First-principles data

We ran HSE on TiZr2TaN4 (No. 25) (remark: doubtful: it includes the strain energy of another functional's geometry) and found that its ΔEf is -1.59 eV per atom.

When HgMgTe2 (No. 31) (at a pressure of 2 GPa) is calculated with HSE, the lowest ω_opt(Γ) (< 0 if imaginary) is 21.22 cm⁻¹.

When BiHgNa2 (No. 63) is calculated with GGA-PBEsol (remark: doubtful), the mean density of states in a window of roughly ±0.2 eV centred on EF is 0.306 states/eV per atom.

When AuAgTi (No. 107) is calculated with MACE-MPA-0 (machine-learned potential), the elastic tensor component C44 is 70.82 GPa and the Poisson's ratio (Hill) is 0.351.

We ran HSE on SiGeO4 (No. 1) (at a pressure of 6 GPa) (remark: without LO-TO splitting) and found that its highest Γ-point phonon frequency is 1134 cm⁻¹.

We ran rVV10 on Ge3S5Se (No. 8) (ε_biax = +1% in the (001) plane) and found that its strain energy Es is 0.929 meV/atom and its mean in-plane stress σ∥ (positive = tensile) is 0.698 GPa.

When MgCu2I4 (No. 121) is calculated with DFT-LDA, the computed Eg is 1.78 eV.

When PdTi3 (No. 223) is calculated with MS2 (remark: doubtful: it includes the strain energy of another functional's geometry), the ΔEf is -0.34 eV per atom.

When ZnBa2Te2F2 (No. 115) is calculated with SevenNet-0 (machine-learned potential), the compression modulus is 36 GPa.

When Zn3Si2GeP6 (No. 5) is calculated with PET-MAD-S 1.6+D3(BJ) (machine-learned potential), the transverse elastic wave velocity in the polycrystal is 3.705 km s⁻¹ and the Debye temperature from elastic constants is 459.1 K.

When Zn3Pd3Sc4Mg2 (No. 44) is calculated with HSE, the mean density of states in a window of roughly ±0.4 eV centred on EF is 0.461 states/eV per atom.

When Y2Cl2I3Br (No. 1) (at the lattice parameters of Sc2Cl2I3Br) is calculated with HSE06+D3(BJ) (remark: without LO-TO splitting), the highest Γ-point phonon frequency is 274 cm⁻¹.

When WMo2Pt (Ama2) is calculated with LAK, the mean density of states in a window of roughly ±0.2 eV centred on EF is 0.911 states/eV per atom.

We ran TPSSh on cadmoselite (CdSe) (+1.5% strain along the [11-20] axis, no transverse cell relaxation) and found that its computed Eg is 1.36 eV. When unstrained CdSe (P63mc) is measured, the band gap is 1.74 eV (300 K).

We ran GGA-PBEsol on rock salt GaN (ε_biax = +1.5% in the (110) plane) and found that its computed Eg is 0.24 eV. When unstrained GaN (2H, P63mc) is measured, the band gap is 3.4 eV.

When Al3PdLa3Si2 (No. 189) is calculated with GGA-PBEsol, the room-temperature resistivity is 93.1 micro-ohm cm.